Calculated properties

formula; space group; system; theory; remark; result
AgAs₂Ca₂Cu; P6̄m2; -; r²SCAN-L; doubtful: it includes the strain energy of another functional's geometry; enthalpy of formation -0.81 eV per atom
Ge₂Mg₂STe₃; P4/mmm; -; vdW-DF2; -; atomic volume 27.9 A^3/atom
MoPtSe3Te; Cm; -; r²SCAN+D3(BJ); -; enthalpy of formation -0.28 eV per atom
Mo₃Se₂Te₆Zr; P3m1; -; r²SCAN+rVV10; -; atomic volume 25.7 A^3/atom
C₂H₇N₃Se₂; P1̄; -; DD-r²SCANH; -; calculated minimum direct band gap 2.428 eV
Fe₂MnPd; Fm3̄m; 20 GPa; PBEsol+SOC; -; "D(E) averaged from about 0.2 eV below to about 0.2 eV above E_F 1.815 states/eV per atom; maximum site-projected spin moment 2.330 Bohr magnetons; largest orbital moment magnitude on any atom 0.051 Bohr magnetons"
Bi₄O₉Sc₂; C2/m; -; r2SCAN meta-GGA; -; calculated minimum direct band gap 1.777 eV
Ba₂O₅Pd₃; Cmmm; 15 GPa; PET-MAD-S 1.6 (machine-learned potential); -; atomic volume 14.0 A^3/atom
C₂Sc₂Ti; C2/m; -; DFT (PBEsol); -; atomic volume 14.1 A^3/atom
Ti2ZnN; R-3m; -; DFT (PBEsol); -; enthalpy of formation -1.15 eV per atom
C₂₀Cl₁₄N₄; P1̄; 3 GPa; HLE17; -; calculated bandgap energy 1.47 eV
Ag8In3Bi; R3m; -; PET-MAD-S 1.6 (machine-learned potential); without LO-TO splitting; highest Γ-point phonon frequency 223 cm⁻¹